Computed values

hybrid DFT (HSE06) run on BaBiSe2F [P4/nmm], +1.5% uniaxial strain along [110], other dimensions held finished: mean electron mass = 0.16 electron masses
HSE06+BSE run on Na2AgTlF6 [R3] finished: binding energy of the lowest direct exciton = 1.148 eV
hybrid DFT (HSE06) run on strontium aluminum niobate (Sr2AlNbO6) [P4/mmm], uniaxially strained by -1% along [001] finished: lattice constant a = 3.928 Å, lattice constant c = 7.713 Å, density = 5.457 g/cm³, mean distance to the nearest neighbour = 2.073 Å, shortest distance from Nb to its first shell of neighbours = 1.931 Å, longest distance from Nb to its first shell of neighbours = 1.964 Å
hybrid DFT (HSE06) run on Pb2HfTiO6 [P4/mmm], P4/mmm atomic arrangement with 67% mixed pairs finished: volume = 13.1 Å³ per atom
MACE-MPA-0 (machine-learned potential) run on LiVPt2 [P4/mmm] (remark: without LO-TO splitting) finished: top optical phonon = 435 cm⁻¹
DFT (r2SCAN) run on Nb3TiC2Sn2 [P3m1] finished: bulk modulus = 159 GPa
B3LYP run on PbMgZnSe3 [P3m1] finished: calculated band gap = 2.25 eV
PET-OMat-S+D3(BJ) (machine-learned potential) run on Sc3Ga2Al2N7 [R3m] finished: volume = 9.9 Å³ per atom